crystal & symmetry & case & functional & remark & ΔE$_{sub}$ [eV] \\
\hline
FeSeS & P2$_{1}$/c, no. 14 & antimony incorporated on the sulfur sublattice (Sb$_{\mathrm{S}}$), sublattice concentration 1/8 & PBEsol & doubtful & 1.83 \\
MoTi$_{3}$Si$_{4}$ & Pmmm, no. 47 & tantalum incorporated on the molybdenum sublattice (Ta$_{\mathrm{Mo}}$), sublattice concentration 1/4 & r2SCAN & - & -0.27 \\
Zr2PdNi3Al2 & P3m1 & Ge substituting for Al (next to 3 Ni and 3 Pd), 1 in 8 & MACE-MPA-0 (machine-learned potential) & - & 0.12 \\
Ba3Sr2In4 & P-3m1 & Na substituting for Sr, 1 in 8 & PBEsol & - & 0.76 \\